crystal & system & method & remark & result \\
\hline
aqueous HF$_2$⁻ etching of the Si–Si bond in SiF$_3$-SiH$_2$BH$_3$⁻, a cluster model of B-doped Si & 3 further explicit waters, etchant at 1 mol/L & ωB97M-V/SMD//B3LYP-D4 & this method missed its lab check; continuum solvation is poor at so high a charge & electronic complexation energy (reactant complex minus separated reactants) -19.7 kJ/mol; ΔE$_{el}$(separated reactants → product complex) -206.2 kJ/mol \\
the aqueous oxidation of the Si-H bond of SiH(GeH3)2-H (a cluster model of SiGe) by ClO⁻ & 3 further explicit waters, etchant at 1 mol/L, multistep oxidation & ωB97M-V/SMD//B3LYP-D4 & this method missed its lab check & electronic complexation energy (reactant complex minus separated reactants) -24.0 kJ/mol; ΔE‡_el (separated reactants → TS1, Si-O bond formation) -18.0 kJ/mol; electronic energy of INT (adduct) relative to infinitely separated reactants -22.0 kJ/mol; electronic energy of the second transition state relative to the separated reactants (H-O forms, Si-H breaks and O-Cl breaks) 41.9 kJ/mol; ΔE$_{el}$(separated reactants → product complex) -443.7 kJ/mol \\
Ti–N bond scission by H$_3$PO$_4$(aq) in the Ti(OH)$_3$-NH$_2$ cluster model of an oxidized Ti nitride surface & microsolvated by 3 extra waters, 1 mol/L etchant, metal binds the entering ligand first & ωB97M-V/SMD//B3LYP-D4 & this method missed its lab check; includes the metal's uptake of water; the metal may hold too few waters & electronic complexation energy (reactant complex minus separated reactants) -105.1 kJ/mol; E$_{el}$(intermediate) − E$_{el}$(separated reactants) with the bond intact and a new non-H2O ligand on the metal -124.7 kJ/mol; relative electronic energy of transition state 2 (Ti-N scission and H transfer, separated reactants as zero) -77.5 kJ/mol; ΔE$_{el}$(separated reactants → product complex) -135.6 kJ/mol \\
aqueous cleavage of the Si-O bond of Si-OH at a corner of the cube Si8O12, whose other corners bear H (a cluster model of SiO2) by acid hydrolysis with H3O⁺ & extra explicit waters: 3, etchant: 1 M, mechanism: associative & ωB97M-V/SMD//B3LYP-D4 & this method missed its lab check; probably too high, as the hydronium must stay beside the bond & electronic complexation energy (reactant complex minus separated reactants) -31.1 kJ/mol; electronic energy of TS1 (Si–O bond formation and 2 H transfers) relative to the separated reactants 28.3 kJ/mol; electronic energy of INT (adduct) relative to infinitely separated reactants 19.0 kJ/mol; electronic energy of transition state 2, where the silicon–oxygen bond breaks and 2 hydrogen transfers occur, relative to infinitely separated reactants 27.9 kJ/mol; ΔE$_{el}$(separated reactants → product complex) -33.4 kJ/mol \\
reaction of H$_3$PO$_4$ with Y(OH)F(H$_2$O)–OY(OH)$_2$(H$_2$O) (model compound for Y$_2$O$_3$) that cleaves the Y–O linkage in aqueous solution & microsolvated by 3 extra waters, 1 mol/L etchant, metal binds the entering ligand first & ωB97M-V/SMD//B3LYP-D4 & this method missed its lab check; includes the metal's uptake of water; the metal may hold too few waters; forms with a further bridge, which can be much lower, were left out & electronic complexation energy (reactant complex minus separated reactants) -248.3 kJ/mol; ΔE‡_el (separated reactants → TS1, Y-O bond formation) -244.6 kJ/mol \\
cleavage of Si-O in Si(OH)$_3$-OC(O)CH$_3$ (cluster model for deposited SiO$_2$) by H$_3$PO$_4$, in water & extra explicit waters: 3, etchant: 1 M, mechanism: associative & ωB97M-V/SMD//B3LYP-D4 & this method missed its lab check & electronic complexation energy (reactant complex minus separated reactants) -59.8 kJ/mol; ΔE‡_el (separated reactants → TS1, Si-O bond formation) -38.6 kJ/mol; electronic energy of INT (adduct) relative to infinitely separated reactants -47.8 kJ/mol; electronic energy of transition state 2, where the silicon–oxygen bond breaks and 2 hydrogen transfers occur, relative to infinitely separated reactants -36.4 kJ/mol; ΔE$_{el}$(separated reactants → product complex) -79.5 kJ/mol \\
reaction of HF with Ge(OH)–OGeOH (model compound for GeO) that cleaves the Ge–O linkage in aqueous solution & extra explicit waters: 3, etchant: 1 M, mechanism: associative & ωB97M-V/SMD//B3LYP-D4 & this method missed its lab check & electronic complexation energy (reactant complex minus separated reactants) -29.2 kJ/mol; electronic energy of intermediate 1 (adduct) referenced to the infinitely separated reactants -93.6 kJ/mol; electronic energy change from the isolated reactants to transition state 2 (2 transfers of hydrogen) -59.3 kJ/mol; E$_{el}$(INT2, adduct) − E$_{el}$(separated reactants) -78.0 kJ/mol; electronic energy of TS3 (H transfer) relative to the separated reactants -70.0 kJ/mol; electronic energy of INT3 (adduct) relative to the separated reactants -82.0 kJ/mol \\
H$_3$PO$_4$ etching of the In-O bond of the In(OH)$_2$(H$_2$O)-OZn(OH)(H$_2$O)$_2$ cluster (model of an In, Ga, Zn or Sn oxide, e.g. IGZO or ITO) in water & microsolvated by 3 extra waters, 1 mol/L etchant, metal binds the entering ligand first & ωB97M-V/SMD//B3LYP-D4 & this method missed its lab check; includes the metal's uptake of water; the metal may hold too few waters; forms with a further bridge, which can be much lower, were left out & electronic complexation energy (reactant complex minus separated reactants) -150.0 kJ/mol; ΔE‡_el (separated reactants → TS1, In-O bond formation) -139.1 kJ/mol; E$_{el}$(intermediate) − E$_{el}$(separated reactants) with the bond intact and a new non-H2O ligand on the metal -169.4 kJ/mol; relative electronic energy of transition state 2 (In-O scission and H transfer, separated reactants as zero) -126.7 kJ/mol; ΔE$_{el}$(separated reactants → product complex) -160.1 kJ/mol \\
the aqueous cleavage of the Ge-Si bond of GeH(SiH3)(OH)-SiH3 (a cluster model of SiGe) by water (helped by NH3) & 3 further explicit waters, etchant at 1 mol/L, associative path & ωB97M-V/SMD//B3LYP-D4 & this method missed its lab check & electronic complexation energy (reactant complex minus separated reactants) -34.6 kJ/mol; electronic energy of the first saddle point (Ge–O bond making with H transfer) relative to the separated-reactant asymptote -4.1 kJ/mol; electronic energy of intermediate 1 (adduct) referenced to the infinitely separated reactants -7.7 kJ/mol; second-step (Ge–Si bond scission) transition-state electronic energy relative to the reactants at infinite separation 58.0 kJ/mol; electronic energy of the bond-cleaved second intermediate (new substituent at the center) measured from the reactants at infinite separation 50.9 kJ/mol; electronic energy of TS3 (H transfer) relative to the separated reactants 72.0 kJ/mol \\
breaking by HF$_2$⁻ in the presence of NH$_4$⁺, in water, of the Si-Si bond of a corner SiH-Si on a ten-atom silicon cage capped with H (a (111)-face cluster model of silicon) & associative route in 1 M pre-associated etchant with 3 extra explicit solvent waters & ωB97M-V/SMD//B3LYP-D4 & this method missed its lab check & electronic complexation energy (reactant complex minus separated reactants) -22.6 kJ/mol; electronic energy of TS1 (Si–F bond formation and 2 H transfers) relative to the separated reactants 19.5 kJ/mol; electronic energy of intermediate 1 (adduct) referenced to the infinitely separated reactants 7.4 kJ/mol; electronic energy of the bond-cleaved second intermediate (new substituent at the center) measured from the reactants at infinite separation 50.5 kJ/mol; electronic energy of TS3 (2 H transfers) relative to the separated reactants 74.5 kJ/mol; ΔE$_{el}$(separated reactants → product complex) -96.2 kJ/mol \\
the aqueous cleavage of the Si-Br bond of Si(SiH3)3-Br (a cluster model of silicon after a halogen's etch) by OH⁻ & 4 further explicit waters, etchant at 1 mol/L, direct path with no adduct & ωB97M-V/SMD//B3LYP-D4 & this method missed its lab check & electronic complexation energy (reactant complex minus separated reactants) -29.9 kJ/mol; ΔE$_{el}$(separated reactants → product complex) -156.1 kJ/mol \\
the aqueous cleavage of the Zr-N bond of ZrF3-NH2 (a cluster model of the oxidised surface of a nitride of Zr) by water & 3 further explicit waters, in pure water, hydrolysis & ωB97M-V/SMD//B3LYP-D4 & this method missed its lab check; includes the metal's uptake of water; the metal may hold too few waters & electronic complexation energy (reactant complex minus separated reactants) -199.8 kJ/mol; ΔE$_{elec}$(TS, Zr–N cleavage) vs. separated reactants -162.2 kJ/mol; ΔE$_{el}$(separated reactants → product complex) -203.1 kJ/mol \\
nucleophilic cleavage of the Si–O bond in Si(OH)$_3$-OH by aqueous F⁻ & extra explicit waters: 6, etchant: 1 M, mechanism: associative & ωB97M-V/SMD//B3LYP-D4 & this method missed its lab check & electronic complexation energy (reactant complex minus separated reactants) -59.1 kJ/mol; ΔE‡_el (separated reactants → TS1, Si-F bond formation) -31.3 kJ/mol; electronic energy of INT (adduct) relative to infinitely separated reactants -52.9 kJ/mol; electronic energy of transition state 2, where the silicon–oxygen bond breaks and 2 hydrogen transfers occur, relative to infinitely separated reactants 12.5 kJ/mol; ΔE$_{el}$(separated reactants → product complex) -46.7 kJ/mol \\